[r2SCAN] interstitial H at the coincidence interface of C54 TiSi2(001) with Ti-terminated TiN(111), one solute atom per 1.38 nm², matched at 7:19 surface cells, rotated by 4.2°, TiN strained by -3.1% and -3.6%, with a the shortest axis and c the longest (remark: not checked against measurements; an idealized interface, with no sites tried inside the TiN; may not be fully relaxed; the host has moments that may be an artifact; the interface was relaxed in a higher electronic state; the conductor would break within itself first): free-surface segregation energy from an interstitial site in bulk TiSi2 (negative if bound) (solute on the TiN fracture surface) = -1.85 eV